{"formula": "TiSi", "sg": "Pnma, no. 62", "case": "freestanding [100]-oriented nanowire, 0.59 nm in diameter,, 12 atoms/cell, cell formula Ti6Si6", "xc": "PBEsol on rescaled r2SCAN geometries", "remark": "partly reconstructed from the ideal cut", "max. site magnetic moment [Bohr magnetons]": 0.70, "minimum local magnetic moment (negative if antiparallel to the largest) [Bohr magnetons]": -0.66, "net magnetic moment per 12-atom cell (sum of atomic moments) [Bohr magnetons]": 1.18}
{"formula": "added lithium atom in amorphous SiOₓ at x = 1.5", "case": "εF = Eg/2, referenced to the VBM", "xc": "HSE06 on r2SCAN geometries", "remark": "not checked against measurements; the glass is a bond-switching model", "lowest-energy charge state [e]": 1}
{"formula": "gas-phase fragmentation of the CrO2Cl2⁻ anion to O⁻ and neutral CrOCl2", "xc": "ωB97M-V//ωB97X-D3(BJ)", "remark": "not checked against measurements; unsure, as CCSD(T) disagrees; the double hybrid and the other functionals disagree", "ΔE of dissociation at 0 K [eV]": 6.10}
{"formula": "a-InGaZnO4 (low density, 4.75 g/cc)", "case": "Zn atom (bonded to 4 O; 2.13 Å from the defect) at an O vacancy holding one H (charge -1; as H on metal; the missing O was bonded to 1 Ga and 3 Zn; nearest metals Ga at 1.7 Å, Zn at 1.8 Å, Zn at 2.1 Å, Ga at 3.7 Å and In at 3.7 Å)", "xc": "r²SCAN", "remark": "not checked against measurements; a learned potential made the glass; it may ionize in a larger cell; metals trap two of the electrons, and in HSE06 such forms are almost never as stable as charge +1; without the cell's charged background, about 0.2 eV higher per unit of positive charge; with the core hole its sign may differ", "Zn 1s binding energy shift without final-state effects, relative to the Zn average in the defect-free film [eV]": -0.27, "initial-state zinc 1s core-electron binding energy minus that of the same atom without the defect [eV]": -0.09}
{"formula": "gaseous Mo(C5H5)(CO)3H", "case": "from the crystal with space group P21/c, 4 formula units per primitive cell", "xc": "rev-vdW-DF2", "total dipole moment [D]": 4.64, "lowest harmonic wavenumber [cm-1]": 26, "mean bond length ⟨d(Mo–C)⟩ [angstrom]": 2.218}
{"formula": "surface reaction CF2O_ads → CFO_ads + F_ads on single-crystal Ru(0001)", "xc": "optB88-vdW//rev-vdW-DF2", "remark": "the same calculation in rev-vdW-DF2 missed its lab check", "barrier height from the adsorbed reactant to the transition state [eV]": 0.06, "energy of the activated complex relative to the reactant in the gas phase [eV]": -0.85}
{"formula": "N2H4* → NH2NH* + H* on Ir(211)", "xc": "RPBE//rev-vdW-DF2", "barrier height from the adsorbed reactant to the transition state [eV]": 0.75, "energy of the activated complex relative to the reactant in the gas phase [eV]": -0.48}
{"formula": "gaseous Ga(dmp)", "case": "dmp: 3-dimethylaminopropyl", "xc": "ωB97M-V//PBE0-D3(BJ)", "spin multiplicity of the lowest-energy spin state": 1}
{"formula": "Σ5 (310)[001] symmetric tilt grain boundary in bcc Nb", "xc": "PBEsol", "remark": "not checked against measurements", "work of separation of the interface [J m-2]": 3.91}
{"formula": "cluster of 3 copper atoms on the (101) face of α-cristobalite SiO2 bearing 4.9 silicon-bound CH3 groups per square nanometer", "case": "lowest in energy among the heaped or upright isomers", "xc": "r2SCAN+rVV10", "minimum Cu-Cu interatomic distance in the cluster [angstrom]": 2.26, "d_min to surface O [angstrom]": 1.99, "Q_Bader of the cluster [e]": 0.03, "total Hirshfeld spin moment of the cluster [Bohr magnetons]": 0.9, "cluster adhesion energy referenced to the unrelaxed gas-phase cluster in its supported shape (positive means bound) [eV]": 1.26}
{"formula": "N on O's site in amorphous In-Ga-Zn oxide (In:Ga:Zn = 2:3:1)", "case": "at an O site originally bonded to Ga at 1.86 Å, Zn at 2.05 Å, In at 2.10 Å, In at 2.30 Å", "xc": "r²SCAN", "remark": "a learned potential made the glass; not checked against measurements, and a related check on crystals missed; one site in one model", "reaction energy for filling the oxygen vacancy with ½N2 (charge state 0 → -1, Fermi level at the CBM, negative if favorable) [eV]": 0.50, "reaction energy for filling the oxygen vacancy with ½N2 (charge state +2 → -1, Fermi level at the CBM, negative if favorable) [eV]": 1.59}
{"formula": "TiN (223)", "sg": "Fm-3m, no. 225", "case": "off-axis (111) (N termination), non-reconstructed, step termination of second-lowest PBEsol energy at midpoint μ, min. coordination 3 at Ti, nitrogen deficiency of 1.3 atoms/period after accounting for bulk and terraces", "xc": "LDA on rescaled PBEsol geometries", "remark": "not checked against measurements", "WF [eV]": 5.1, "experiment": "TiN (Fm-3m): work function = 3.75 eV"}
{"formula": "bare a-Al2O3", "case": "surface Al atom (bonded to 3 O, and to Cl of the adsorbate; 0.2 Å below the adsorbate-free surface's top heavy atom) beside reacted HfCl4 (split into Cl3Hf (on Al and O) and Cl (on Al)), areal coverage of 0.90 per square nanometer", "xc": "r2SCAN+rVV10", "remark": "one small patch, and a learned potential made the glass; other products may be lower", "smallest bonded Al–O distance [angstrom]": 1.67, "longest Al–O bond [angstrom]": 1.78, "length of the Al-Cl bond to the adsorbed species [angstrom]": 2.30}
{"formula": "CH3NHCH on the Si-terminated (111) surface of CoSi2", "xc": "RPBE//rev-vdW-DF2", "remark": "the same calculation in rev-vdW-DF2 missed its lab check", "energy of formation from CH4(g), NH3(g) and H2(g) [eV]": 2.93}
{"formula": "NiAl", "sg": "Pm-3m, no. 221", "case": "under uniaxial strain perpendicular to (100), in-plane lattice parameters fixed", "xc": "r²SCAN", "remark": "run without spin, though a magnetic state lies lower at the highest stress; past the first instability in r2SCAN", "elastic strain energy per atom under a tensile strain of 57% [meV/atom]": 1077.6, "elastic strain energy per atom under a tensile strain of 60% [meV/atom]": 1155.3, "elastic strain energy per atom under a tensile strain of 63% [meV/atom]": 1232.8, "elastic strain energy per atom under a tensile strain of 66% [meV/atom]": 1309.5}
{"formula": "O at the Σ27 (115)[1-10] symmetric tilt grain boundary in fcc Cu", "case": "interstitial impurity, 3.01 impurity atoms per nm²", "xc": "r²SCAN", "remark": "may depend on the cell's size", "minimum O-Cu internuclear distance [angstrom]": 1.96, "q_Bader(O solute) [e]": -1.12, "grain boundary expansion relative to the clean boundary, measured along the boundary normal [angstrom]": 0.20}
{"formula": "MgCl2(s)", "sg": "R-3m", "case": "etch reaction MgCl2(s) + 2 HNMe2(g) → Mg(NMe2)2(g) + 2 HCl(g)", "xc": "rev-vdW-DF2//r2SCAN+rVV10", "remark": "only r2SCAN+rVV10 has a lab check's verdict", "energy change of the overall reaction per etched atom [eV]": 5.50}
{"formula": "adsorbed HBr on Al/Sc-terminated Al3Sc(111)", "xc": "optB88-vdW//rev-vdW-DF2", "remark": "the same calculation in rev-vdW-DF2 missed its lab check; some starts fell apart, so it may be short-lived", "energy of adsorption (negative = exothermic) [eV]": -0.43}
{"formula": "C2H4 adsorbed on Si-terminated ZrSi2(021) (axes c < a < b)", "xc": "detailed balance with unit sticking on RPBE//rev-vdW-DF2", "remark": "the same calculation in rev-vdW-DF2 missed its lab check on binding energies", "lg(k_des/s⁻¹) at T = 200 °C": 11.8, "lg(k_des/s⁻¹) at T = 300 °C": 12.7, "lg(k_des/s⁻¹) at T = 400 °C": 13.3}
{"formula": "an isolated pair of neutral Cr and Ga atoms", "case": "lowest electronic state found, relative to the separate atoms", "xc": "scalar-relativistic CCSD(T)", "remark": "not checked against measurements", "V(r = 1.3 Å) [eV]": 25.78, "V(r = 1.4 Å) [eV]": 16.76, "V(r = 1.5 Å) [eV]": 10.99, "V(r = 1.6 Å) [eV]": 7.244, "V(r = 1.8 Å) [eV]": 2.720, "V(r = 2 Å) [eV]": 0.576}
{"formula": "w-CoO(0001) with a bridging OH density of 5.7 × 10¹⁴ cm⁻² (Co native oxide model)", "case": "tricarbonyl(trimethylenemethane)ruthenium adsorbed on a full inhibitor layer of acetylacetone (enol) (bound by Hacac + OH* → C5H7O2* + H2O; 2.8 per nm²), lateral cell area: 1.40 nm²", "xc": "rev-vdW-DF2//r2SCAN+rVV10", "remark": "not checked against measurements; this method nearly closes the oxide's gap", "molecular adsorption energy (negative if bound) [eV]": -0.51}
{"formula": "gaseous B2Br4", "case": "name: diboron tetrabromide", "xc": "CCSD(T)//ωB97X-D3(BJ)", "remark": "not checked against measurements", "VEA [eV]": 0.64, "adiabatic electron affinity Eea [eV]": 2.08, "E(neutral) − E(anion) at the anion's equilibrium geometry [eV]": 2.48}
{"formula": "trigonal Te", "sg": "P3121", "case": "Si on Te's site, in the growth that favours it most, with chemical potentials relative to the elements of -0.24 eV for Si and 0 eV for Te", "xc": "r2SCAN+rVV10 with HSE06 band edges", "remark": "an unsure finite-size correction; not converged with the cell's size; not checked against measurements", "formation energy (charge 0, Fermi level at VBM) [eV]": 1.72}
{"formula": "bare monoclinic HfO2(001) substrate", "case": "ordered monolayer of the thiol C6H6S (R-SH → RS* + H*, R = phenyl, H* on a surface anion), 2.53 molecules/nm², 2 per cell", "xc": "optB88-vdW on rev-vdW-DF2 geometries", "remark": "not checked against measurements; includes a rearrangement of the surface", "monolayer formation energy per molecule from the uncoated substrate and the vapor (negative values favorable) [eV]": -2.02}